a-FeNiNbCo (atomic ratio Fe:Ni:Nb:Co = 56:20:16:8); r²SCAN (remark: a learned potential made the glass; some cells are partly ordered); dens. 8.24 g/cm³
amorphous La43Zr38Hf19 oxide; r2SCAN+rVV10 (remark: a learned potential made the glass); mass density ρ_m 6.477 g/cm³; modulus of elasticity in tension 108.882 GPa; average coordination number of the cations 6.527; bond length (mean) 2.292 Å; ΔE_form -3.722 eV per atom